Calculated properties

Calculations on Ba3Sr2Ge2N6 (C2/m, monoclinic) with HSE yield a net spin moment of 0.0 μ_B/atom.
With r²SCAN, we obtain for Y3Ga5Si (P-62m) a net spin moment of 0.0 μ_B/atom.
Calculations on YScNbN3 (P3m1, trigonal) with r²SCAN yield a net spin moment of 0.0 μ_B/atom.
With r2SCAN+rVV10, we obtain for hexagonal lanthanum oxysulfide (P-3m1, trigonal) a net spin moment of 0.0 μ_B/atom.